Crystal, System, Functional, Remark, d_min(O_ads-Hf_surf) [Å], "Length of the shortest O-H···F H-bond, measured from the adsorbate H atom to the acceptor [Å]", Largest Δr(C–O) upon adsorption [Å], Largest Δr(O–H) upon adsorption [Å], Largest Δr(C–H) upon adsorption [Å]
EtOH adsorbed on amorphous HfO2 with 6.7 F per nm², "coverage 0.84 per nm², intact", r2SCAN+rVV10, "one small patch, and a learned potential made the glass; the surface is metastable, as it has a lower form; a bond of the surface opens", 2.20, 1.65, 0.028, 0.023, -0.010